| formula | symmetry | case | theory | remark | result |
|---|---|---|---|---|---|
| α-cristobalite SiO2(101) with 4.9 single silanols per nm² | - | reaction O-Y(C5H5)2* + O3 → O-Y(C5H5)(C5H5O3)* (oxidant's insertion; following O-H* + YCp3 → O-Y(C5H5)2* + CpH; the grafted Y is bonded to one O and one OH of the surface), 1.63 nm² cell | transition-state theory on rev-vdW-DF2//r2SCAN+rVV10 | not checked against measurements; one determinant describes ozone poorly | log10 r (r in s⁻¹ per free site), from the gas phase at 1 Torr and 200 °C 4.7; log10 r (r in s⁻¹ per free site), from the gas phase at 1 Torr and 300 °C 4.0; log10 r (r in s⁻¹ per free site), from the gas phase at 1 Torr and 400 °C 3.6; log10[k(100 °C)/s⁻¹], starting from the adsorbed state 9.6; log10[k(200 °C)/s⁻¹], starting from the adsorbed state 10.0; log10[k(300 °C)/s⁻¹], starting from the adsorbed state 10.3 |
| antipolar orthorhombic (Pbca) Hf0.5Zr0.5O2 with Al on 6.25% of the cation sites and P on 6.25% of the cation sites | - | stress-free, one quasi-random Hf14Zr14Al2P2O64 cell | LDA | not checked against measurements | shortest axis of the pseudocubic unit cell 4.970 angstrom; intermediate edge length of the pseudocubic cell 5.024 angstrom; longest cell edge in the pseudocubic setting 5.122 angstrom |
| α-Al2O3 | R-3c | Ta on Al's site, charge 0, spin 1, about C3 symmetry, nucleus: Ta with 6 O at 2.04 to 2.12 Å, part of the defect and with the most spin | PBEsol on HSE06 geometries | transition-metal guests' couplings missed their lab check; the orbital term is left out, and may be large; the isotropic part lacks core polarization | ¹⁸¹Ta anisotropic hyperfine parameter b (A∥ = a + 2b) -34.0 MHz |
| Zn_n cluster (n = 4) adsorbed on a 1T-phase SnS2 monolayer | - | most stable of the structures adsorbed flat | r2SCAN+rVV10 | the flat form isn't level | closest Zn···Zn contact within the cluster 2.40 angstrom; d_min(S_surf) 2.39 angstrom; cluster charge by Bader (QTAIM) partitioning 1.35 e; net spin magnetization of the cluster by Hirshfeld partitioning 0.0 μ_B; energy to detach the cluster from the support with its shape held frozen (positive if bound) 3.65 eV |
| non-polar orthorhombic (Pbcn) Hf0.5Zr0.5O2 | - | clamped to the polar phase's (011) plane at +3% biaxial strain, in its own lowest orientation, one quasi-random Hf16Zr16O64 cell | r2SCAN+rVV10 | not checked against measurements | shortest axis of the pseudocubic unit cell 4.827 angstrom; intermediate edge length of the pseudocubic cell 5.408 angstrom; longest cell edge in the pseudocubic setting 5.667 angstrom |
| Ti-for-Co substitution at the Si-terminated CoSi2(111) ∥ 2L graphene CSL interface | - | one solute in every 1.10 nm², 3:7 surface cells coincident, 10.9° twist, graphene lattice strained by 0.1% and 0.1% | RPBE+D4 | not checked against measurements; an idealized interface, with no sites tried inside the graphene; a lower, rearranged form isn't counted | segregation energy from its most stable form, off the lattice sites beside an empty Co site, in bulk CoSi2 (negative if bound) (most stable site) -0.75 eV |
| gas-phase reaction CH2CCHCHCHCCH → CH2CCCHCHCCH + H | - | - | r2SCAN+rVV10//PBE0-D3(BJ) | not checked against measurements | molar enthalpy of reaction at 298 K 326.8 kJ/mol |
| MgO | Fm-3m | Li on Mg's site next to N on O's site, charge +3, Cs symmetry, local vibrational mode: the 3rd highest of 3, shared by the defect's Li and N | r2SCAN | its lab check passed, but had no case like this | ν_harm(¹⁵N) − ν_harm(¹⁴N) for isotopic substitution of the defect N -4.7 1/cm; harmonic isotope shift for ⁷Li → ⁶Li substitution at the defect Li site 43.0 1/cm |
| gaseous MoCl5(thf)⁺ | - | singlet, cation of: pentachloro(tetrahydrofuran)molybdenum | ωB97M-V//ωB97X-D3(BJ) | - | singlet–triplet splitting ΔE_ST (triplet minus singlet, no ZPE) 0.49 eV |
| 2H-MoS2 | - | complex formed by Ta substituting for Mo and a S vacancy defect, 2H polytype, at the measured lattice, charge -1, atom: S with 2 Mo at 2.38 Å and 1 Ta at 2.41 Å, 2.4 Å from the defect | HSE06 ΔSCF on r2SCAN geometries | such values missed their lab check, which had only other elements | S 2p core-electron binding energy shift (ΔCEBE) relative to the pristine lattice -0.70 eV |
| Zr-substituted In2O3 (Ia-3, 1.56% of In atoms replaced, dopant density 4.8×10²⁰ cm⁻³) | - | neutral dopant in a periodic supercell, site coordinated by 6 O, undoped r2SCAN lattice parameters, site symmetry 2, without SOC | LAK on r2SCAN geometries | the same calculation in HSE06 missed its lab check; another form is close in energy, and other methods may prefer it | computed host band gap change from the same number of free electrons alone (jellium countercharge, no dopant atoms) -0.002 eV; blue shift of the absorption edge of the undoped host at the same electron concentration in jellium 0.820 eV; optical effective mass for the same electron doping modelled by a uniform neutralising background instead of dopants 0.334 m0; intraband plasma frequency of the pure host at equal electron doping with a homogeneous neutralizing background 1.40 eV |
| H atom adsorbed on Ru(10-15) at a CO precoverage of 5.9 nm⁻² | - | simulation cell of 1.69 nm² in the surface plane | optB88-vdW//rev-vdW-DF2 | the same calculation in rev-vdW-DF2 missed its lab check on clean surfaces | ΔE_form, H2(g) reference -0.61 eV |
| hexagonal La2O3 | P-3m1, No. 164 | C substituting for O, charge 0, spin 1, on the O site with 6 La at a mean 2.73 Å, about C2h symmetry, nucleus: La with 6 O at 2.34 to 2.76 Å and 1 C at 2.79 Å, 2.79 Å from the atom with the most spin, mean of 4 alike | PBEsol on HSE06 geometries | the isotropic part lacks core polarization | isotropic HFCC for lanthanum-139 37.8 MHz; lanthanum-139 axial hyperfine parameter b (with A∥ = a + 2b) 14.2 MHz |
| clean m-ZrO2(-111) | - | reaction Zr(NMe2)4 → Zr(NMe2)3* + NMe2* (dissociative adsorption), periodic cell with a 1.33 nm² cross section | r2SCAN+rVV10 | other bonds change too; the saddle covers only a later part of the step; so low a frequency is only rough | lower limit on ν_i of the TS imaginary mode 46 1/cm |
| hydroxylated rutile SnO2(110) at terminal and bridging OH coverages of 4.7 and 4.7 per nm² | - | reaction O-H* + Sn(tBu)(NMe2)3 → O-Sn(tBu)(NMe2)2* + HNMe2 (first ligand exchange), 1.29 nm² slab cell | RPBE//r2SCAN+rVV10 | not checked against measurements; sensitive to the slab's thickness | adsorption energy prior to reaction, negative for binding 0.42 eV; energy of the separated products relative to the separated reactants 0.02 eV; reaction energy ΔE, separated reactants → separated products, at the most favorable site found -0.01 eV; E_rxn with the gaseous product still adsorbed, relative to the separated reactants 0.40 eV; E_des (product) -0.38 eV |
| the aqueous cleavage of the Ge-Si bond of Ge(SiH3)2(OH)-SiH3 (a cluster model of SiGe) by HF with H3O⁺ | - | 3 further explicit waters, etchant at 1 mol/L, its parts already together, direct path with no adduct | PBE0-D3(BJ)/SMD//B3LYP-D4 | this method missed its lab check; ωB97M-V's barriers for Ge and SiGe are far above those from measured etch rates | Δ‡G at 25 °C (greatest increase from the reactants or any preceding local minimum) 163.5 kJ/mol; per-bond log10 TST rate (rate in s⁻¹) for 1 M preassociated etchant at T = 25 °C -15.8 |
| a-InGaZnO (In:Ga:Zn = 1:3:6) | - | O atom (neighbours Ga at 1.86 Å (which has 4 O), Zn at 1.97 Å (5 O), Zn at 2.03 Å (4 O), Zn at 2.07 Å (4 O)), defect-free quenched configuration #6 | r2SCAN | not checked against measurements; a learned potential made the glass | initial-state contribution to the O 1s binding energy shift from the average over O atoms in the defect-free film -0.04 eV |
| one Se atom on free-standing monolayer 1H-WSe2 with two Se vacancies, one in each face and as close as they can be | - | - | rev-vdW-DF2 on r2SCAN+rVV10 geometries | barely checked against measurements | E(host) + E(free atom) − E(host + atom) at the lowest-energy site 5.09 eV; lowest-energy-site energy relative to adsorption on the pristine layer -3.65 eV |
| SiO2 on a 4H-SiC(1-100) substrate | - | Si atom (bonded to 1 H at 1.74 Å and 3 C at 1.81 to 1.86 Å; bonded to the added H; 1.4 Å into the 4H-SiC from the interface) at interstitial H (charge +1; 2.9 Å into the 4H-SiC from the interface) in a stack | r2SCAN ΔSCF on HSE06 geometries | atoms' shifts narrowly missed their lab check; one small model of the interface; a final state kept from drawing electrons into an empty level; the frozen core made Si's shifts 12% too large in test molecules | ΔBE (Si 2p, same atom, with defect minus without) 1.35 eV |
| GaN/Si3N4 heterostructure formed on the polar surfaces of GaN | - | N atom (bonded to 1 H at 1.02 Å and 3 Ga at 1.93 to 1.95 Å; bonded to the added H; 0.9 Å into the GaN from the interface at the N face (000-1) of GaN) at interstitial H (charge +1; 0.2 Å into the amorphous Si3N4 from the interface at the N face (000-1) of GaN) in a stack | HSE06 | one small model of the interface | IAO-derived net atomic charge q(N) in the ground state -0.83 e |
| a single Sn adatom at a B step (with a triangular microfacet) of Rh(111) | - | - | RPBE | - | energy change on moving from the terrace to the foot of the step -0.604 eV |
| indium aluminum nitride (InAl7N8) | Cm, No. 8 | Mn substituting for In, chemically ordered alloy | r2SCAN | - | number of unpaired electrons in the +2 charge state 2; number of unpaired electrons in the +1 charge state 3; number of unpaired electrons in the 0 charge state 4; number of unpaired electrons in the -1 charge state 5; Mn local moment for q = +2 (PAW sphere) 1.98 μ_B; Mn local moment for q = +1 (PAW sphere) 2.81 μ_B |
| HfSiO4 | I41/amd | B on Si's site next to N on O's site, charge +3, spin 1/2, about C1 symmetry, nucleus: O with 1 N at 1.17 Å and 2 Hf at 2.43 to 2.59 Å, 1.17 Å from the atom with the most spin | r2SCAN on HSE06 geometries | - | ¹⁷O NQCC 7.36 MHz; Voronoi spin population of the atom 0.228 electrons |
| polar o-ZrO2 co-doped on the cation sublattice with Mg (3.12%) and Nb (6.25%) | - | stress-free, one SQS (Zr29Nb2MgO64), homogeneous switching, polar layers become spacers and spacers become polar | r2SCAN+rVV10 | not checked against measurements | reaction energy of polarization switching, E_final − E_initial, without dopant rearrangement -1.7 meV per formula unit; spontaneous polarisation along c, taken as half the switched charge 53.3 μC/cm² |
| Al(N(CH3)2)2(acac) adsorbed on Al/Ru-terminated RuAl(110) | - | acac: acetylacetonate | rev-vdW-DF2 | this method missed its lab check on binding energies | adsorption free energy in the harmonic approximation at 200 °C and 10 Pa -1.17 eV; adsorption free energy in the harmonic approximation at 300 °C and 10 Pa -0.79 eV; adsorption free energy in the harmonic approximation at 400 °C and 10 Pa -0.41 eV |
| Si–Si cleavage step in silicon wet etching by aqueous OH⁻ with N(CH3)4⁺ (cluster model SiH(SiH3)(OH)-SiH3) | - | reactants plus 3 explicit H2O, preformed etchant complex conc. 1 M, associative mechanism | PBE0-D3(BJ)/SMD//B3LYP-D4 | this method missed its lab check | relative Gibbs energy of the post-reaction complex (25 °C, separated reactants as zero) -87.9 kJ/mol |
| S/Mo(211) with 8.3 S atoms nm⁻² adsorbed on the originally clean surface | - | removal of one surface atom as Mo(g), lateral cell area of 0.97 nm² | r2SCAN+rVV10 | not checked against measurements; a rebuilt layer, which a real surface needn't reach; an upper bound; r2SCAN+rVV10's magnetism here may be an artefact | energy of removal at the most favourable site found, using surface ligands where any are needed 6.51 eV |
| bilayer of a-Al2O3 on top of a-In3GaZn2O8 | - | O atom (bonded to 2 Ga at 1.81 to 1.86 Å and 1 Zn at 1.96 Å; 4.5 Å from the defect's centre; 2.3 Å into the amorphous In3GaZn2O8 from the interface) at an O vacancy with added NH (charge 0; 1.1 Å into the amorphous In3GaZn2O8 from the interface) in a stack | HSE06 ΔSCF | atoms' shifts narrowly missed their lab check; one small model of the interface | O 1s binding energy shift relative to the average inside the defect-free amorphous In3GaZn2O8 0.36 eV |
| NiCl2/N(CH3)2-covered δ-Ni2Si(100) (b < a < c, Ni-terminated, 3.8 N(CH3)2/nm²) | - | simulation cell of 1.05 nm² in the surface plane | RPBE//rev-vdW-DF2 | the same calculation in rev-vdW-DF2 missed its lab check on clean surfaces; the surface itself rearranges; the layer rearranges into a higher form than its reference, and a lower one may exist | binding energy to the surface (negative if bound) -1.10 eV; E_ads − E_ads(clean surface), positive if weaker 1.65 eV |
| underdense amorphous InGaZnO4 of density 5.53 g/cm³ | - | O atom (bonded to 1 Ga and 2 Zn; 2.67 Å from the defect) at an O vacancy with one H 2.7 Å away (charge -1; as H on metal; the missing O was bonded to 1 Ga and 2 Zn; the metals nearest to the vacant site are Ga at 1.4 Å, Zn at 1.8 Å, Ga at 2.9 Å, Zn at 3.4 Å and Ga at 3.7 Å) | r2SCAN | not checked against measurements; a learned potential made the glass; metals trap two of the electrons, and in HSE06 such forms are almost never as stable as charge +1; without the cell's charged background, about 0.2 eV higher per unit of positive charge; with the core hole its sign may differ | initial-state contribution to the O 1s binding energy shift from the average over O atoms in the defect-free film -0.46 eV; initial-state O 1s core-level binding energy shift relative to the same atom in the defect-free structure -0.45 eV |
| the aqueous cleavage of the Ga-O bond of Ga(OH)2(H2O)-OSi(OH)3 (a cluster model of a silicate of Ga) by acid hydrolysis with H3O⁺ | - | 3 further explicit waters, etchant at 1 mol/L, hydrolysis | PBE0-D3(BJ)/SMD//B3LYP-D4 | this method missed its lab check; the change with temperature is unreliable; the metal has fewer neighbors than in many solids, so may react far more easily than its film; the metal may hold too few waters; ωB97M-V's barriers on metals are below measured ones; forms with a further bridge, which can be much lower, were left out | log₁₀(k_TST/s⁻¹) per bond (80 °C, [etchant] = 1 M) 8.1 |
| substitutional defect Ga_Mo in an unsupported 2H-MoTe2 sheet one monolayer thick | - | - | rev-vdW-DF2 | such values missed their lab check | (+/0) defect level above the top of the valence band 0.04 eV; donor ionization energy (+/0) 1.07 eV; Fermi-level position of the +1/0 charge-state transition, with the vacuum level as zero -5.04 eV; acceptor ionization energy (0/−) 0.60 eV; (0/−) defect level below the bottom of the conduction band 0.51 eV; Fermi-level position of the 0/-1 charge-state transition, with the vacuum level as zero -4.48 eV |